* PtYAs [P6₃/mmc, no. 194]: r2SCAN+rVV10 incompressibility 126 GPa